First-principles data

TASK on r2SCAN geometries gives Si3Ge (P-4m2) with P on 0.694% of the Si sites (2.5×10²⁰ cm⁻³) (ordered alloy, periodic array of neutral dopants, site beside 4 Si, at the undoped r2SCAN lattice, site symmetry -42m, no spin-orbit coupling) (remark: not checked against measurements; another form is close in energy, and other methods may prefer it; the sampled k-points may miss some valleys) an E_F − E_CBM of the pure host at equal electron concentration with a homogeneous compensating background charge of 0.299 eV.

hybrid DFT (HSE06) gives Si on C's site near the interface of SiO2 on the polar faces of 4H-SiC (6.4 Å into the 4H-SiC from interface 1, the Si face, (0001), of 4H-SiC against SiO2, at a site bonded to 4 Si) (remark: one site in one model; shallow levels aren't counted) an equilibrium defect charge at E_F − E_V = 0, referenced to the 4H-SiC valence band of 1 e and a stable charge q for a Fermi energy at the 4H-SiC conduction-band edge of 0.00 e.

HISS predicts that a near-interface As dangling-bond trap with Al, Ga and In back bonds (one of each) for Al2O3 on As-terminated In0.5Ga0.5As(001) (1.0 Å into the In0.5Ga0.5As from interface 2, the lower As-terminated (001) face of In0.5Ga0.5As against Al2O3, total charge 0, reaction: As-H + H2O → As-OH + H2) (remark: one path at one site in one model; an end point may not be fully relaxed; more than one step, with one saddle converged; the path dips below its start; not checked against measurements) has a forward activation energy of 1.28 eV.

HSE06 on r2SCAN geometries predicts that an In atom (bonded to 6 O at 2.08 to 2.34 Å) in amorphous InGaZnO4 generated with a cooling rate of 3 K/ps (sample 7, generated by quenching, no defect introduced) (remark: such values missed their lab check, which had only other elements; a learned potential made the glass) has an indium-115 quadrupolar coupling C_Q of -238 MHz.

r2SCAN+rVV10 predicts that wurtzite AlN with Be on 8.33% of the cation sites and O on 8.33% of the anion sites (no applied stress, one SQS realization with cell contents Al44Be4N44O4, uniformly poled (one domain)) (remark: not checked against measurements) has an elastic stiffness C11 of 368 GPa, an elastic stiffness C12 of 120 GPa, an elastic stiffness C13 of 98 GPa, an elastic stiffness C33 of 373 GPa and an elastic stiffness C44 of 117 GPa.

ωB97M-V//ωB97X-D3(BJ) gives gaseous ReOF⁺ (quartet, cation of: fluorooxorhenium) (remark: the doublet is spin-contaminated, so the true gap may differ much) an electronic energy of the S = 1/2 state relative to the S = 3/2 state of 0.39 eV.

rev-vdW-DF2 predicts that BuNH2 adsorbed on bare Mo(110) (undissociated, 0.89 molecules/nm²) (remark: the same calculation in r2SCAN+rVV10 missed its lab check) has an adsorption energy, negative when adsorption is favourable of -1.50 eV.

PBEsol + dilute-defect thermodynamics gives Sc on Al's site paired with interstitial Al in ScAl (Pm-3m) (lowest such form found) (remark: not checked against measurements) an apparent defect formation energy at 300 °C, stoichiometric composition of 3.87 eV, an effective formation energy at 300 °C with 0.2 at.% excess Al of 4.37 eV and an effective formation energy at 300 °C with 0.2 at.% excess Sc of 3.40 eV.

transition-state theory on rev-vdW-DF2//r2SCAN+rVV10 predicts that the reaction [C2H5O]* + Hf(NEtMe)4 → NEtMe* + [C2H5O]Hf(NEtMe)3 (Hf(NEtMe)4 = tetrakis(ethylmethylamido)hafnium) at a full inhibitor layer of ethanol (bound by EtOH → C2H5O* + ½ H2; 4.7 per nm²) on bare Cu(111) (1.48 nm² cell, gas at 10 Pa) (remark: not checked against measurements; a surface atom is drawn up, over an unknown barrier; from a constrained structure, not a true saddle; with estimated vibrations) has a common logarithm of the net per-site reaction rate in s⁻¹ at 150 °C, competition from other reactions ignored of -9.5, a common logarithm of the net per-site reaction rate in s⁻¹ at 250 °C, competition from other reactions ignored of -8.5 and a common logarithm of the net per-site reaction rate in s⁻¹ at 350 °C, competition from other reactions ignored of -7.8.

HSE06 (partly with r2SCAN force constants) + T-matrix and Boltzmann transport predicts that a substitutional Zn impurity at the C site in beta-SiC (q = +1, S = 3/2, without phonon–carrier scattering, n_def = 1×10²⁰ cm⁻³) (remark: the same calculation in r2SCAN missed its lab check on dopants that give free carriers; the defect's scattering is probably a little low; leaves out scattering by the defect's spin or reorientation; may not be converged in the phonon mesh; from a small supercell, whose images affect the defect strongly) has a κ_ph at 300 K for a 20 nm phonon-boundary scattering length of 29.4 W/m·K, a κ_ph at 300 K for a 100 nm phonon-boundary scattering length of 63.0 W/m·K and a κ_ph at 300 K for a 1000 nm phonon-boundary scattering length of 102 W/m·K.

r2SCAN+rVV10 predicts that MoCl5 adsorbed on a full inhibitor layer of ethanethiol (bound by EtSH → C2H5S* + ½ H2; 6.1 per nm²) on bare W(110) slab (1.48 nm² of surface per supercell) (remark: not checked against measurements; the adsorbed precursor is ionized, so this holds only at about one per cell) has an E_ads of the molecule (negative = bound) of -2.01 eV.

hybrid DFT (HSE06) predicts that Ta on Dy's site in Dy2O3 (Ia-3) (on the 24d site with 6 O neighbours at a mean 2.28 Å, with the pure elements as reservoirs) (remark: a hybrid suits this metal reservoir poorly; the guest's 4f shell is frozen; not checked against measurements) has a formation energy for E_F in the middle of the band gap of 0.43 eV, a defect charge state q (E_F at midgap) of 2 e, an E_f(q = +2, E_F = E_VBM) of -5.04 eV, an E_f(q = +1, E_F = E_VBM) of -0.41 eV, an E_f(q = 0, E_F = E_VBM) of 4.33 eV and an E_f(q = -1, E_F = E_VBM) of 9.51 eV.

r2SCAN+rVV10 predicts that the reaction Hf-O + CH3OH → Hf-OCH3 + H-O of one molecule with one Hf-O bond in amorphous HfO2 (at one 2.2 Å bond picked as typical, with the attacked Hf bonded to 8 O, and the leaving O to 3 Hf at angles of 103° and 144° to the bond) (remark: a learned potential made the glass; other bonds change too; the attacked bond doesn't fully break) has a ΔE_ZPE at the TS (vs. free gas + empty glass) of 0.07 eV and a change in zero-point energy on reaction (from the free molecule and the empty glass) of 0.16 eV.

PBEsol ΔSCF on r2SCAN geometries gives a substitutional Pt impurity at the Si site in β-Si3N4 (charge 0, atom: N with 3 Si at 1.78 to 1.81 Å and 1 Pt at 2.45 Å, 2.5 Å from the defect) (remark: such values missed their lab check) a N 1s core-level shift relative to the same site in the perfect crystal of 0.89 eV and a N 1s BE shift referenced to the mean over N sites in the pristine host of 0.99 eV.

r2SCAN ΔSCF predicts that a Zn atom (neighbours O at 1.91, 1.98 and 2.05 Å; H at 1.65 Å; nearest metal Ga at 3.03 Å; 1.65 Å from the defect) at interstitial H (charge -1; as H on metal; nearest metals Zn at 1.7 Å, Zn at 1.7 Å, Zn at 2.4 Å, Zn at 3.1 Å and In at 3.1 Å) in amorphous In-Ga-Zn-O (In:Ga:Zn = 1:3:2) (remark: not checked against measurements; a learned potential made the glass; usually not the lowest form at this charge; without the cell's charged background, about 0.2 eV higher per unit of positive charge) has a XPS chemical shift ΔE_b of the Zn 2p level relative to its mean in the defect-free film of -0.21 eV.

harmonic transition-state theory on r2SCAN+rVV10//rev-vdW-DF2 predicts that MoF5(ads) → MoF4(ads) + F(ads) on Si-terminated Mo5Si3(110) (remark: the same calculation in rev-vdW-DF2 missed its lab check on barriers; it probably has a faster way to split) has a log10 k_fwd (s⁻¹) at 200 °C of 12.1, a log10 k_fwd (s⁻¹) at 300 °C of 12.2, a log10 k_fwd (s⁻¹) at 400 °C of 12.3, a log10(k_rev/s⁻¹) at 300 °C, per site at unit coverages of 10.9 and a reactive sticking coefficient at 300 °C (log10) of 0.0.

G0W0 from r2SCAN + r2SCAN relaxation energies gives interstitial Si in rhombohedral AlF3 (remark: a lower state may be missing; an unsure finite-size correction; the host's gap may be too narrow; not converged with the cell's size; not checked against measurements) a charge-state transition level (2+/0) referenced to the VBM of 8.06 eV.

hybrid DFT (HSE06) gives interstitial W in α-Al2O3 (remark: a lower state may be missing; the guest may have taken a host atom's site; this method missed its lab check on levels) an E_ZPL (hole capture, initial charge +2) of 4.62 eV, a d_FC (hole capture, initial charge state +2) of 2.86 eV, a free-to-bound emission peak (radiative hole capture, initial q = +2) of 1.76 eV and an emission FWHM at 300 K for hole capture in charge state +2 of 1.04 eV.

transition-state theory on r2SCAN+rVV10 (no better than guessing on published processes) predicts that the initial uptake of isopropoxodimethylaluminium after the inhibitor acetic acid (100 Pa; a full layer wherever it stays) on bare W(110) versus amorphous SiO2 with 4.1 OH per nm² (precursor at 10 Pa) (remark: this method missed its lab check on sticking probabilities; first steps on ideal surfaces, not a film's selectivity; one patch of a glass that a learned potential made; the limits are for a further step that takes 1 s or no time; the reference surface relaxed to a lower form; the slab has a lower form; this approach missed its lab check on selectivity; uptake on SiO2 may be too low; uptake on W(110) is rough) has a minimum log10 ratio of the uptake rate on W(110) to that on SiO2 at 150 °C of -22.7, a minimum log10 ratio of the uptake rate on W(110) to that on SiO2 at 250 °C of -19.0, an upper limit of the common logarithm of the uptake rate on W(110) divided by that on SiO2, 150 °C of 2.1 and an upper limit of the common logarithm of the uptake rate on W(110) divided by that on SiO2, 250 °C of -7.8.

ωB97M-V//ωB97X-D3(BJ) predicts that the gas-phase ion-pair formation e⁻ + Si(iPr)Cl3 → SiCl3⁻ + iPr⁺ + e⁻ (remark: not checked against measurements) has a minimum energy thermochemically required for the reaction at 0 K of 8.01 eV.

PBEsol on rescaled r2SCAN geometries (VASP) gives Ga on Si's site at the extrinsic stacking fault on (111) in Si (Fd-3m) (charge 0, with its carrier, as in a heavily doped crystal) (remark: not checked against measurements) a ΔE_seg (site adjacent to the fault plane, nearest position, negative = segregation favored) of -0.065 eV and an E_seg at the most stable site near the fault, negative for binding of -0.080 eV.

HSE06 on r2SCAN geometries predicts that an O atom (bonded to 4 In; 2.66 Å from the defect) at interstitial H (charge -1; as a hydroxyl; nearest metals In at 2.5 Å, In at 2.6 Å, In at 2.6 Å, In at 2.7 Å and In at 3.0 Å) in amorphous ternary oxide containing indium and zinc in a mole ratio of 5 to 1 (remark: such values missed their lab check; a learned potential made the glass; it may ionize in a larger cell; metals trap two of the electrons, and in HSE06 such forms are almost never as stable as charge +1; includes a lasting rearrangement of the glass) has a C_Q(¹⁷O) of -2.62 MHz.

DFT (r2SCAN) predicts that Mg (Im-3m, cubic) (remark: not checked against measurements; the lattice has imaginary phonons at 295 K in one or more functionals) has a Fermi surface area (both spin channels included) of 33.6 Å⁻², an average Fermi velocity of 12.7 ×10⁵ m/s and a Fermi-level DOS per atom of 0.387 states/(eV atom).

hybrid DFT (HSE06) predicts that a substitutional Sb impurity at the Cu site in Cu2O (Pn-3m, cubic) (remark: spin-orbit coupling matters here, and is left out) has a charge-state transition level (1+/0) referenced to the VBM of 0.62 eV, a charge-state transition level (1+/0) under the CBM of 1.41 eV, a charge-state transition level (0/1−) referenced to the VBM of 1.75 eV and a charge-state transition level (0/1−) under the CBM of 0.28 eV.